{"formula": "VNiRuGe", "sg": "I-4m2", "xc": "r2SCAN", "heat of formation [eV/atom]": -0.3}
{"formula": "Y2NiGe3", "sg": "P6/mmm", "xc": "r2SCAN", "V/N [Å³ per atom]": 20}